Computed values

formula & space group & method & remark & result \\
\hline
In$_2$O & Pn$\bar{3}$m & rVV10 & - & mean atomic volume 23 Å³/atom \\
MgFeTe$_2$ & P3m1 & PET-OMat-S (machine-learned potential) & without LO-TO splitting & maximum zone-center phonon frequency (no LO-TO splitting) 268 cm⁻¹ \\